SrMg3PbN4 [No. 8] (+3% uniaxial strain along [001], other dimensions held) was studied in LDA, where its calculated bandgap equals 0.3 eV.
LaSc3As4Se4 [No. 6] (on the lattice of LaSc3As4Te4) was studied in HSE06, where its calculated bandgap equals 0.6 eV.
Within r2SCAN, perovskite YGaO3 [Pnma] is found to have a calculated bandgap of 4.7 eV.
Within PBEsol, VTe [No. 63] (on the lattice of VSe) is found to have a calculated bandgap of 0.0 eV.
NaCuSe [No. 67] was studied in HSE06, where its calculated bandgap equals 2.9 eV.
Within HSE06, CsInI3 [No. 148] is found to have a calculated bandgap of 0.0 eV.
Within HSE06, ZnSc2SnO6 [No. 146] is found to have a calculated bandgap of 4.9 eV.
BaAg2SiO3Se [Cmm2] was studied in GLLB-SC, where its calculated bandgap equals 0.9 eV.
Within HSE06, ordered In0.5Ga0.5Bi [No. 25] is found to have a calculated bandgap of 0.0 eV.
TiV3In2Si2 [P3m1] was studied in PBEsol, where its calculated bandgap equals 0.0 eV.
Within BLYP, WZn12 [Im-3] is found to have a calculated bandgap of 0.0 eV.
Within LDA, CrAg5 [No. 12] is found to have a calculated bandgap of 0.0 eV.